compound & system & theory & remark & result \\
\hline
amorphous Al$_2$O$_3$ surface with an OH density of 7.2 nm⁻² & MoO2Cl2 adsorbed on a full inhibitor layer of 1,2,4-triazole (bound by triazole + OH* → C2H2N3* + H2O; 2.7 per nm²), in-plane cell area 1.11 nm², pressure of the gas 10 Pa & transition-state theory on rev-vdW-DF2//r2SCAN+rVV10 & not checked against measurements; one patch of a glass that a learned potential made; the slab has a lower form; with estimated vibrations & common logarithm of the fraction of sites occupied by the intact molecule at equilibrium at 400 °C, disregarding reactions -5.7 \\
SiOCH model surface of methylated a-SiO$_2$ (2.8 Si-CH$_3$/nm², 1.4 OH/nm²) & (1-ethyl-1,4-cyclohexadiene)(ethylbenzene)ruthenium adsorbed, in-plane cell area 1.45 nm², pressure of the gas 10 Pa & transition-state theory on rev-vdW-DF2//r2SCAN+rVV10 & not checked against measurements; one patch of a glass that a learned potential made; the slab may have a lower form & common logarithm of the fraction of sites occupied by the intact molecule at equilibrium at 250 °C, disregarding reactions -7.9 \\
amorphous HfO$_2$ slab with a coverage of 6.7 OH nm⁻², holding the Ru(dmbd)(CO)$_2$ fragment left when Ru(dmbd)(CO)$_3$ loses CO & H2 adsorbed, in-plane cell area 1.19 nm², pressure of the gas 10 Pa & transition-state theory on optB88-vdW//r2SCAN+rVV10 & not checked against measurements; one patch of a glass that a learned potential made; the precursor's own reaction is doubtful & common logarithm of the fraction of sites occupied by the intact molecule at equilibrium at 250 °C, disregarding reactions -7.7 \\
bare W(110) & bis(cyclopentadienyl)dimethylhafnium adsorbed on a full inhibitor layer of trimethoxy(propyl)silane (bound by Si(nPr)(OMe)3 → SiC5H13O2* + CH2O* + ½ H2; 2.0 per nm²), 1.48 nm² cell, gas at 10 Pa & transition-state theory on optB88-vdW//r2SCAN+rVV10 & not checked against measurements; with estimated vibrations & common logarithm of the fraction of sites occupied by the intact molecule at equilibrium at 250 °C, disregarding reactions -4.9 \\
bare Ru(0001) surface & RuO4 adsorbed on a full inhibitor layer of 2,2,6,6-tetramethyl-3,5-heptanedione (enol) (bound by Hthd → C11H19O2* + ½ H2; 1.9 per nm²), in-plane cell area 1.57 nm², pressure of the gas 10 Pa & transition-state theory on optB88-vdW//r2SCAN+rVV10 & not checked against measurements; the adsorbed precursor is ionized, so this holds only at about one per cell; with estimated vibrations & common logarithm of the fraction of sites occupied by the intact molecule at equilibrium at 250 °C, disregarding reactions -1.5 \\
amorphous Ta$_2$O$_5$ surface with an OH density of 4.7 nm⁻² & MoCl5 adsorbed on a full inhibitor layer of acetic acid (bound by AcOH + OH* → C2H3O2* + H2O; 3.9 per nm²), in-plane cell area 1.27 nm², pressure of the gas 10 Pa & transition-state theory on HSE06-D3(BJ)//r2SCAN+rVV10 & not checked against measurements; one patch of a glass that a learned potential made; the slab has a lower form; with estimated vibrations & common logarithm of the fraction of sites occupied by the intact molecule at equilibrium at 400 °C, disregarding reactions -2.4 \\
amorphous Si$_3$N$_4$ with surface densities of 4.3 NH$_2$ and 4.3 NH per nm² & MoCl5 adsorbed on a full inhibitor layer of acetylacetone (enol) (bound by Hacac + NH2* → C5H7O2* + NH3; 3.4 per nm²), less one molecule per cell,, in-plane cell area 1.16 nm², pressure of the gas 10 Pa & transition-state theory on rev-vdW-DF2//r2SCAN+rVV10 & not checked against measurements; one patch of a glass that a learned potential made; the slab has a lower form; with estimated vibrations & common logarithm of the fraction of sites occupied by the intact molecule at equilibrium at 400 °C, disregarding reactions -5.1 \\
amorphous MoO3 with 4.1 OH per nm² (a model of molybdenum's native oxide) & Mo(CO)6 adsorbed, 1.46 nm² cell, gas at 10 Pa & transition-state theory on HSE06-D3(BJ)//r2SCAN+rVV10 & not checked against measurements; one patch of a glass that a learned potential made & common logarithm of the fraction of sites occupied by the intact molecule at equilibrium at 250 °C, disregarding reactions -7.4 \\
bare Cu(111) surface & butyltrihydroxysilane adsorbed, in-plane cell area 0.88 nm², pressure of the gas 10 Pa & transition-state theory on r2SCAN+rVV10 & crowded by its periodic images & common logarithm of the fraction of sites occupied by the intact molecule at equilibrium at 250 °C, disregarding reactions -3.6 \\
amorphous WO$_3$ with an OH density of 4.1 nm⁻², as a model of native W oxide & (cyclopentadienyl)trimethoxohafnium adsorbed, in-plane cell area 1.46 nm², pressure of the gas 10 Pa & transition-state theory on HSE06-D3(BJ)//r2SCAN+rVV10 & not checked against measurements; a structure isn't fully relaxed; one patch of a glass that a learned potential made; the adsorbed molecule has a nearly broken bond & common logarithm of the fraction of sites occupied by the intact molecule at equilibrium at 250 °C, disregarding reactions -4.0 \\
bare Mo(110) surface & tetrakis(dimethylamido)hafnium adsorbed on a full inhibitor layer of 3-hexyne (bound by hexyne → C6H9* + ½ H2; 3.3 per nm²), less one molecule per cell,, in-plane cell area 1.54 nm², pressure of the gas 10 Pa & transition-state theory on r2SCAN+rVV10 & not checked against measurements; with estimated vibrations & common logarithm of the fraction of sites occupied by the intact molecule at equilibrium at 250 °C, disregarding reactions -7.6 \\
bare Pt(111) surface & tetrakis(dimethylamido)hafnium adsorbed on a full inhibitor layer of ethanol (bound by EtOH → C2H5O* + ½ H2; 4.2 per nm²), in-plane cell area 1.67 nm², pressure of the gas 10 Pa & transition-state theory on r2SCAN+rVV10 & not checked against measurements; the reference layer relaxed to a lower form; with estimated vibrations & common logarithm of the fraction of sites occupied by the intact molecule at equilibrium at 250 °C, disregarding reactions -12.6 \\